First-principles data

| Compound | Symmetry | Method | Remark | Formation energy from the elements [eV atom⁻¹] |
|---|---|---|---|---|
| Cs2PdNiH6 | P-3m1 | BLYP | doubtful: it includes the strain energy of another functional's geometry | -0.17 |
| Hf3ZrSe8 | R-3m | r2SCAN | doubtful: it includes the strain energy of another functional's geometry | -1.56 |
| SnSbTe3 | R-3, No. 148 | rev-vdW-DF2 | - | -0.09 |
| In2Sc3Ga2As7 | I4mm | r2SCAN | - | -0.67 |